compound & symmetry & case & functional & remark & result \\
\hline
monoclinic hafnium dioxide & - & C on the O site adjacent to Lu on the Hf site, ground-state configuration in each charge state & HSE06 & not checked against measurements & relaxation volume ΔV_rel of the 0 charge state 7.3 Å3 \\
diamond cubic elemental silicon & - & Bi on a lattice site adjacent to the F interstitial, ground-state configuration in each charge state & DD-r²SCAN & the pair may not be bound & relaxation volume (charge state +2, electron reservoir at the VBM) 29.1 Å3; relaxation volume in charge state +2 with the Fermi level at the conduction band minimum 23.6 Å3; biaxial strain coefficient of the defect formation energy ((001) plane, tensile positive), lowest value over all orientations, charge state +2, Fermi energy at the valence-band edge -231 meV/%; maximum dE_f/dε over defect orientations for biaxial tensile strain in the (001) plane, q = +2, EF at the VBM -220 meV/%; lowest slope of formation energy vs. tensile strain among defect orientations, uniaxial stress along [110], charge +2, Fermi level at the valence band maximum -152 meV/%; strain coefficient of the formation energy (tension positive) for uniaxial loading along [110] with free lateral relaxation, most positive over orientations, charge +2, Fermi level at EV -63 meV/% \\
beta-carborundum & - & Pt on the Si site, ground-state configuration in each charge state & r2SCAN & the spin is unsure; not checked against measurements & relaxation volume ΔV_rel of the 0 charge state 6.8 Å3; biaxial strain coefficient of the defect formation energy ((001) plane, tensile positive), lowest value over all orientations, charge state 0 -200 meV/%; maximum dE_f/dε over defect orientations for biaxial tensile strain in the (001) plane, charge state 0 -94 meV/%; minimum ∂E_form/∂ε over orientations, uniaxial tension along [110] with lateral relaxation, charge state 0 -106 meV/%; strain derivative of the defect formation energy for uniaxial stress along [110] (tensile strain positive), charge state 0, maximum over defect orientations -50 meV/% \\
θ-aluminium oxide & - & Hf on the Al site adjacent to an Al monovacancy, ground-state configuration in each charge state & DD-r²SCAN & not checked against measurements & relaxation volume (charge state -2, electron reservoir at the VBM) 4.4 Å3; relaxation volume in charge state -2 with the Fermi level at the conduction band minimum -10.1 Å3; sensitivity of the defect formation energy to biaxial tensile strain in the (001) plane, charge state -2, electron chemical potential at the VBM 148 meV/%; strain coefficient of the formation energy for uniaxial stress along [100], tension positive, charge state q = -2, EF = VBM -135 meV/% \\
beta-gallia & C2/m, #12 & Ir on the Ga site, ground-state configuration in each charge state & r2SCAN & not checked against measurements & relaxation volume (charge state +2, electron reservoir at the VBM) 3.2 Å3; relaxation volume in charge state +2 with the Fermi level at the conduction band minimum 17.6 Å3 \\
rutile GeO2 & P42/mnm & interstitial Au, in the lowest form on its migration path & HSE06 & not checked against measurements & relaxation volume (charge state +3, electron reservoir at the VBM) 26.0 Å3; relaxation volume in charge state +3 with the Fermi level at the conduction band minimum 51.3 Å3 \\
hafnium zirconate & Pc, #7 & C on the O site adjacent to Sr on the Hf site, chemically ordered alloy, most stable configuration at every charge state & DD-r²SCAN & not checked against measurements & relaxation volume (charge state -2, electron reservoir at the VBM) 18.3 Å3; relaxation volume in charge state -2 with the Fermi level at the conduction band minimum 14.0 Å3; sensitivity of the defect formation energy to biaxial tensile strain in the (001) plane, charge state -2, electron chemical potential at the VBM -227 meV/%; strain coefficient of the formation energy for uniaxial stress along [100], tension positive, charge state q = -2, EF = VBM -72 meV/% \\
hexagonal gallium(III) nitride & - & Li on the Ga site adjacent to S on the N site, ground-state configuration in each charge state & HSE06 & not checked against measurements & relaxation volume (charge state -1, electron reservoir at the VBM) 10.8 Å3; relaxation volume in charge state -1 with the Fermi level at the conduction band minimum 4.7 Å3; sensitivity of the defect formation energy to biaxial tensile strain in the (001) plane, charge state -1, electron chemical potential at the VBM -176 meV/%; lowest slope of formation energy vs. tensile strain among defect orientations, uniaxial stress along [100], charge -1, Fermi level at the valence band maximum -66 meV/%; strain coefficient of the formation energy (tension positive) for uniaxial loading along [100] with free lateral relaxation, most positive over orientations, charge -1, Fermi level at EV -56 meV/% \\